Simulation summary

## gaseous InMe(NMe2)2, name: bis(dimethylamido)(methyl)indium
ωB97M-V//ωB97X-D3(BJ) results
remark: not checked against measurements
vertical ionization energy: 7.45 eV
adiabatic ionization energy: 6.96 eV
adiabatic electron affinity: 0.53 eV
anion vertical detachment energy: 1.34 eV

## gaseous SiCpF2, name: (cyclopentadienyl)difluorosilicon
r²SCAN-D4//ωB97X-D3(BJ) results
remark: not checked against measurements
vertical ionization energy: 8.82 eV
adiabatic ionization energy (the cation is rearranged): 6.64 eV
vertical electron affinity: 1.06 eV
adiabatic electron affinity (the anion is rearranged): 2.06 eV
anion vertical detachment energy (the anion is rearranged): 2.80 eV

## gaseous MnCp(OH), name: (cyclopentadienyl)(hydroxo)manganese
PBE0-D3(BJ)//ωB97X-D3(BJ) results
remark: not checked against measurements
vertical ionization energy: 7.84 eV
adiabatic ionization energy: 7.63 eV
vertical electron affinity: 0.07 eV
adiabatic electron affinity: 0.27 eV
anion vertical detachment energy: 0.53 eV

## gaseous AlMe(NCO), name: (isocyanato)(methyl)aluminium
PBE0-D3(BJ)//ωB97X-D3(BJ) results
remark: not checked against measurements
vertical ionization energy: 7.80 eV
adiabatic ionization energy: 6.91 eV
vertical electron affinity: 1.07 eV
adiabatic electron affinity: 1.44 eV
anion vertical detachment energy: 1.79 eV

## gaseous RuH2Cl, name: chlorodihydridoruthenium
ωB97M-V//ωB97X-D3(BJ) results
remark: not checked against measurements; a species has a lower, rearranged form
vertical ionization energy: 8.86 eV
vertical electron affinity: 1.45 eV
adiabatic electron affinity: 2.38 eV

## gaseous AlMe(OtBu), name: (tert-butoxo)(methyl)aluminium
ωB97M-V//ωB97X-D3(BJ) results
remark: not checked against measurements
vertical ionization energy: 6.92 eV
adiabatic ionization energy: 6.06 eV
vertical electron affinity: 0.80 eV
adiabatic electron affinity: 1.13 eV
anion vertical detachment energy: 1.35 eV

## gaseous RuS2, name: ruthenium disulfide
CCSD(T)//ωB97X-D3(BJ) results
remark: not checked against measurements; a ground state's spin is unsure; spin-contaminated
vertical ionization energy: 8.86 eV

## gaseous TiF4(AsH3), name: (arsine)tetrafluorotitanium
B2GP-PLYP-D3(BJ)//ωB97X-D3(BJ) results
remark: not checked against measurements
vertical ionization energy: 11.09 eV
adiabatic ionization energy (the cation is in loosely held pieces): 9.50 eV
vertical electron affinity: 0.55 eV
adiabatic electron affinity: 1.60 eV
anion vertical detachment energy: 2.72 eV